Calculated properties

At the WC level, AgZr2 (Cmmm) shows a DOS within ~0.2 eV of EF of 1.521 states/eV per atom. According to r2SCAN, TiN has a DOS within ~0.2 eV of EF of 0.414 states/eV per atom and a ⟨vF⟩ of 7.205 10⁵ m/s.